Simulation summary

Calculations on Mg5Fe2O8 (P-3m1) with r²SCAN yield an incompressibility of 100 GPa.